First-principles data

HSE06-D3(BJ)//r²SCAN+rVV10 with a CCSD(T) cluster correction run on α-cristobalite SiO2(101) with 4.9 F per nm², etch step (*O)3SiF + H(g) → (*O)2SiF• + *OH (H• breaking the Si-O back bond, from the O side), 1.63 nm² cell (remark: not checked against measurements) finished: adsorption energy before reaction (negative if bound) = -0.02 eV, reaction energy (from the separated reactants to the product) = 1.28 eV
rev-vdW-DF2 run on Si(100)-(2×1) with coadsorbed OH and H (one pair per dimer, all OH along one edge of the dimer row), band of the bend of OH bonded to Si (one mode per cell) at the reacting site after the step O-H* + Hf(NEtMe)4 → O-Hf(NEtMe)3* + HNEtMe, 1.2 nm² cell (remark: not checked against measurements; the product may have lower forms) finished: infrared intensity (per cell, field normal to the surface) = 15 km/mol
r²SCAN ΔSCF on r²SCAN+rVV10 geometries run on β-Si3N4 (0001) covered by 6.0 F and 6.0 NH per square nanometre, Hf atom (in C11H13Hf; bonded to 11 C, and to F of the surface) of reacted HfCp2Me2 (split into C11H13FHf (with F from the slab, with no bond to the surface) and CH3 (on Si)), coverage 0.67 per nm² (remark: its lab check passed, but had no case like this; its calibration, in a metal, may not carry over; other products may be lower; less sure for a transition metal in a compound) finished: core-level Hf 4f7/2 binding energy (from the vacuum level of the adsorbate-free surface, calibrated to one measured line) = 21.45 eV
hybrid DFT (HSE06) run on monoclinic HfO2 [P21/c], Hf-site La next to O-site F (La_Hf–F_O), in its lowest form at each charge (remark: its two charges lie on unlike sites or axes; not checked against measurements) finished: transition level above the valence band top at a hydrostatic volume change of -1.5% (0/-2) = 5.602 eV, transition level above the valence band top at a hydrostatic volume change of +1.5% (0/-2) = 5.601 eV, transition level above the valence band top at -2% biaxial strain in the (001) plane (0/-2) = 5.575 eV, transition level above the valence band top at -1% strain under uniaxial stress along [100] (0/-2) = 5.588 eV, transition level above the valence band top at +1% strain under uniaxial stress along [100] (0/-2) = 5.590 eV
r²SCAN on HSE06 geometries run on alpha-Al2O3 [R-3c], C on O's site next to Zn on Al's site, charge +2, spin 1/2, about C1 symmetry, nucleus: C with 2 O at 1.41 to 1.42 Å, 1 Zn at 2.11 Å and 1 Al at 2.18 Å, part of the defect and with the most spin (remark: in a test radical the isotropic part was over 25% off the all-electron value) finished: isotropic ¹³C hyperfine coupling a = 165 MHz, axial ¹³C hyperfine coupling b (A∥ = a + 2b) = 73.7 MHz
rev-vdW-DF2 run on elementary step NH3* → NH2* + H* on PF3-covered Ir(111) with 2.9 preadsorbed PF3 per nm², 1.03 nm² cell (remark: this method missed its lab check on clean surfaces' barriers) finished: activation barrier from the adsorbed reactant = 1.36 eV, reverse activation barrier from the separately adsorbed products = 0.95 eV, energy of the transition state less that on the clean surface, both relative to the gas = 0.01 eV
DFT (r2SCAN) run on monoclinic ZrO2 [P21/c], Zr-site Ge next to Zr-site Ge (Ge_Zr–Ge_Zr), in its lowest form at each charge (remark: the supercell may bias an open shell's anisotropy; not checked against measurements) finished: slope of the formation energy with tensile biaxial strain in the (001) plane (charge +1, Fermi level at the valence band top) = 430 meV/%, slope of the formation energy with tensile strain under uniaxial stress along [100] (charge +1, Fermi level at the valence band top) = 68 meV/%
HSE06 on r²SCAN geometries run on amorphous indium-zinc oxide (1:2 In:Zn), Zn atom (bonded to 4 O; 2.81 Å from the defect) at interstitial H (charge -1; as H on metal; nearest metals Zn at 1.6 Å, Zn at 1.7 Å, In at 2.8 Å, Zn at 2.8 Å and Zn at 3.3 Å) (remark: such values missed their lab check; a learned potential made the glass; usually not the lowest form at this charge) finished: quadrupole coupling C_Q of ⁶⁷Zn = -20.8 MHz